## SnAl2 (P-3m1), on the lattice of GaAl2
SCAN results
remark: doubtful
average band velocity magnitude at E$_{F}$: 13.88 10⁵ m/s

## Cu$_{3}$Sn (P$\bar{6}$m2), same cell size and shape as Au$_{3}$Sn
GGA-PBEsol results
remark: doubtful
average band velocity magnitude at E$_{F}$: 9.562 10⁵ m/s

## CsCl-type LiAu (Pm-3m)
PBE+D3(BJ) results
remark: doubtful
average band velocity magnitude at E$_{F}$: 8.476 10⁵ m/s

## TaN (P6$_{3}$mc)
r²SCAN results
remark: doubtful
average band velocity magnitude at E$_{F}$: 2.539 10⁵ m/s